DFT results

[r2SCAN] wurtzite AlN co-doped with Li (12.5% of cation sites) and P (12.5% of cation sites), fully relaxed, single Al36Li6P6N48 SQS: longitudinal sound velocity v_33^D = 9.63 km s⁻¹
[scalar-relativistic r2SCAN] an isolated pair of neutral In and Pb atoms, lowest electronic state found, spin-unrestricted: ⟨S²⟩ at 1.5 Å = 0.76, ⟨S²⟩ at 1.6 Å = 0.76, ⟨S²⟩ at 1.8 Å = 0.76, ⟨S²⟩ at 2 Å = 0.76, ⟨S²⟩ at 2.2 Å = 3.76, ⟨S²⟩ at 2.4 Å = 3.76
[r2SCAN+rVV10] F adatom on Co(0001) with 1 ML of fcc-site H, surface concentration 1.19E14 cm-2 (remark: at best metastable, as a reacted form is lower in r2SCAN+rVV10): closest bonding distance of adsorbate F to surface Co = 2.06 Å
[RPBE//rev-vdW-DF2] elementary step *SiHN(C(CH3)(NCH3))(CH3) → *SiN(C(CH3)(NCH3))(CH3) + *H over IrSi(011) (Si-terminated, cell with b < a < c): E_a from the adsorbed reactant = 0.50 eV
[r2SCAN-D4//PBE0-D3(BJ)] gas-phase reaction SiHCl3 + NH3 → SiCl3(NH2) + H2 (remark: not checked against measurements; the barrier from the reactants' complex may be much higher): Δ‡H (one step, 298 K, from separated reactants) = 137.1 kJ mol⁻¹
[r2SCAN-D4//ωB97X-D3(BJ)] reaction TaF4(OH)(g) + e⁻ → TaF3(OH)(g) + F⁻(g) (remark: not checked against measurements): thermodynamic energy threshold E_thr at 0 K = 2.83 eV
[DD-RSH-CAM] zinc-blende boron phosphide in F-43m, Al(i) center (remark: this charge state isn't settled): nearest-neighbor Al-B distance (charge state 0) = 1.99 Å
[HSE06] monoclinic hafnium oxide, Bi(Hf) center, M_tot = 0 μ_B at q = +1, M_tot = 1 μ_B at q = 0 (remark: one charge is never the lowest (negative U); the host also self-traps holes; such values missed their lab check): emission FWHM at 0 K for hole capture in charge state 0 = 0.56 eV
[r2SCAN + T-matrix and Boltzmann transport] indium gallium zinc oxide in R3m, Fe(i) center, ordered structure, charge state +3, 5 unpaired electrons, free-carrier scattering neglected, defect concentration 1 × 10²⁰ cm⁻³ (remark: this method missed its lab check on dopants that give free carriers; the defect's scattering is probably a little low; leaves out scattering by the defect's spin or reorientation; the real, disordered material conducts heat much less well): ⟨τ_ph-def⁻¹⟩ at 0.5 THz (IFC perturbation only) = 0.055 ns⁻¹, ⟨τ_ph-def⁻¹⟩ at 1 THz (IFC perturbation only) = 0.92 ns⁻¹, ⟨τ_ph-def⁻¹⟩ at 1.5 THz (IFC perturbation only) = 6.4 ns⁻¹, ⟨τ_ph-def⁻¹⟩ at 2 THz (IFC perturbation only) = 120 ns⁻¹, ⟨τ_ph-def⁻¹⟩ at 3 THz (IFC perturbation only) = 140 ns⁻¹, ⟨τ_ph-def⁻¹⟩ at 4 THz (IFC perturbation only) = 160 ns⁻¹
[PBE0-D3(BJ)//ωB97X-D3(BJ)] gas-phase electron-impact dissociative ionization SiF2Br2 + e⁻ → Br⁺ + SiF2Br + 2e⁻ (remark: not checked against measurements): thermodynamic energy threshold E_thr at 0 K = 15.75 eV
[HSE06 (relaxed in HSE06)] one added water molecule (whole or as two hydroxyls) in amorphous In-Ga oxide (In:Ga = 3:1), at a site beside a void where it rests at charge 0 as two hydroxyls, with O bonded to Ga at 1.97 Å, In at 2.23 Å, In at 2.63 Å, and O bonded to Ga at 1.91 Å, In at 2.28 Å, Fermi level at the conduction band minimum, against water vapour (remark: a learned potential made the glass; not checked against measurements, and a related check on crystals missed; without dispersion; one site in one model): energy of formation for charge state 0 = -0.89 eV
[PBEsol on r2SCAN geometries] Mo on W's site in amorphous WSi2, mean over sites (remark: not checked against measurements; a learned potential made the glass; sites were chosen for an easy hop of the host's atom): binding energy to a neighboring W vacancy (positive = attractive) = 0.02 eV, migration barrier into a neighboring W vacancy = 2.21 eV, activation energy offset from tungsten self-diffusion by vacancy hopping (migration energy difference minus vacancy binding energy) = -0.16 eV
[transition-state theory on rev-vdW-DF2//r2SCAN+rVV10] otherwise clean Si0.5Ge0.5(001)-(2×1) coherently strained to Si (−2.0% strain), reaction PH* → P* + H* (decomposition of an adsorbed fragment; the group's H moves to a surface Ge atom that is bonded to its site) bridging neighbouring atoms of two dimers in one row (Si and Si), surface supercell of 2.36 nm² (remark: r2SCAN+rVV10 missed its lab check on barriers; one random arrangement of the alloy; the reference surface relaxed to a lower form): base-10 logarithm of the barrier-crossing rate constant in s⁻¹ at 400 °C = 4.5, base-10 logarithm of the barrier-crossing rate constant in s⁻¹ at 600 °C = 6.5, base-10 logarithm of the barrier-crossing rate constant in s⁻¹ at 800 °C = 7.7, base-10 logarithm of the barrier-crossing rate constant in s⁻¹ at 1000 °C = 8.5
[HSE06] O vacancy with 2 added H atoms near the amorphous SiO2/amorphous InGaZnO4 interface, 1.3 Å deep in a-InGaZnO4, measured from interface 1 (remark: one site in one model; the passivant doesn't stay bonded at the defect): M_tot (spin) for charge state +4 = 0.00 Bohr magnetons
[PBEsol] otherwise hydrogen-covered silicon (110) face, band of the Si-H stretch of SiH bonded to Ge and two Si (one mode per cell) at the reacting site after the step SiH2Cl* → SiH* + HCl(g) (at two bonded surface atoms (Ge-SiH2Cl and Ge-H)), simulation cell of 1.3 nm² (remark: the product may have lower forms): average length of the bonds undergoing the stretching vibration = 1.509 Å
[ωB97M-V//r2SCAN+rVV10] OH-terminated α-cristobalite SiO2(101) (4.9 single silanols/nm²), etch step (*O)2SiF2 + HCl(g) + H2O(g) → (*O)SiClF2 + *OH + H2O(g) (HCl breaking the Si-O back bond, with H2O as the proton's relay; once the site has reacted with 1 HF), cell area 1.63 nm² (remark: r2SCAN+rVV10 missed its lab check on barriers; a higher saddle may lie on the way; the saddle covers only a later part of the step; the saddle covers only part of the step): E_a from the initial state of the path = 0.96 eV, transition state energy with respect to the separated reactants = 0.19 eV, reverse activation energy from the adsorbed products = 0.47 eV
[r2SCAN] amorphous In-Ga-Zn oxide (In:Ga:Zn = 2:3:1), O atom (bonded to 1 In, 2 Ga and 1 Zn; 2.73 Å from the defect) at an O vacancy (charge 0; the missing O was bonded to 1 In and 2 Ga; nearest metals Ga at 1.5 Å, Ga at 1.5 Å, In at 2.3 Å, Ga at 2.7 Å and Ga at 3.5 Å) (remark: not checked against measurements; a learned potential made the glass; with the core hole its sign may differ): initial-state O 1s binding energy relative to the average for oxygen in the defect-free film = 0.37 eV, initial-state chemical shift of the O 1s XPS binding energy from the same atom's defect-free value = -0.04 eV
[r2SCAN+rVV10//rev-vdW-DF2] CH2CHCCH2 + O → CH2CHCCH + OH reaction with all species adsorbed on Ir(211) (remark: the same calculation in rev-vdW-DF2 missed its lab check; a much lower path may exist): transition-state energy relative to the separately adsorbed reactants = 1.74 eV
[RPBE] O at the (11-24)[1-100] symmetric tilt grain boundary of hcp Ru, areal solute density 1/0.65 nm⁻² (remark: only its sign in r2SCAN was checked against measurements): Rice-Wang strengthening energy per solute atom (positive = strengthening, negative = embrittling), solute in its most stable site on either fracture surface = -2.33 eV
[B2GP-PLYP-D3(BJ)//ωB97X-D3(BJ)] gaseous Mo(EtCp)(CO), name: carbonyl(ethylcyclopentadienyl)molybdenum (remark: not checked against measurements; spin-contaminated): vertical first electron affinity = 0.63 eV
[transition-state theory with Eckart tunneling on PBE0-D3(BJ)//ωB97X-D3(BJ) (ωB97X-V for some structures)] gas-phase reaction MoOF4 + Si(NH2)4 → Mo(OSi(NH2)3)(NH2)F4, second reactant: a molecular model of an amino group; surface modeled: silicon nitride (remark: not checked against measurements; part of the path wasn't followed, so the barrier may be higher): log10 k at 100 °C (high-pressure limit, k in cm³ molecule⁻¹ s⁻¹) = -23.9, log10 k at 200 °C (high-pressure limit, k in cm³ molecule⁻¹ s⁻¹) = -22.1, log10 k at 300 °C (high-pressure limit, k in cm³ molecule⁻¹ s⁻¹) = -20.8, log10 k at 400 °C (high-pressure limit, k in cm³ molecule⁻¹ s⁻¹) = -19.9
[HSE06 on r2SCAN+rVV10 geometries] an antiparallel bilayer of GaSe-type AlTe on InSe in AbbA CbbC stacking, sites lettered from the bottom, anions in capitals, strained to a common lattice (remark: not checked against measurements): theoretical electronic band gap = 1.65 eV
[PBE0-D3(BJ)//ωB97X-D3(BJ)] the gas-phase dissociation In(NH2) → In + NH2 (remark: not checked against measurements): D_0 = 2.95 eV
[binary-encounter-Bethe (BEB) theory on Hartree-Fock orbitals with an ωB97M-V threshold] gaseous CrO2H(OiPr), name: hydrido(isopropoxo)dioxochromium (remark: not checked against measurements; its ionization threshold is unsure; Hartree-Fock's electronic state may differ from DFT's): total electron-impact ionization cross section Q_ion(12 eV) = 0.126 Å², total electron-impact ionization cross section Q_ion(15 eV) = 0.759 Å², total electron-impact ionization cross section Q_ion(20 eV) = 3.41 Å², total electron-impact ionization cross section Q_ion(30 eV) = 8.05 Å², total electron-impact ionization cross section Q_ion(50 eV) = 12.6 Å², total electron-impact ionization cross section Q_ion(70 eV) = 14.1 Å²